Calculated properties

MgSc4Cu5 in P4/mmm by r2SCAN => lattice constant a 3.205 Å, lattice constant c 16.24 Å
Mg4Ag3In in P4/mmm, Tl-on-In substitution (Tl_In), 1 in 4 by r2SCAN => lattice constant a 4.672 Å, lattice constant c 7.001 Å, mean distance from the doped site to its 14 nearest neighbours 3.161 Å, change in volume per atom 0.275 %
Zr2ZnC in Cmcm by r2SCAN => lattice constant a 3.312 Å, lattice constant b 17.28 Å, lattice constant c 4.575 Å, density 6.591 g/cm³, mean distance to the nearest neighbour 2.383 Å, shortest distance between two atoms 2.276 Å
Cd7S2Se3Te2 in Cm, As substituting for Te (site 2 of 2), 1 in 6 by r2SCAN => lattice constant a 7.511 Å, lattice constant b 4.337 Å, lattice constant c 25.20 Å, mean distance from the doped site to its 4 nearest neighbours 2.586 Å, change in volume per atom -1.204 %